Calculated properties

Within HSE06, MgCd3Zn2Te2S4 (Cm) is found to have an E_mix (ref. MgCd3Zn2S6 and MgCd3Zn2Te6, both Cm) of 30.25 meV atom⁻¹.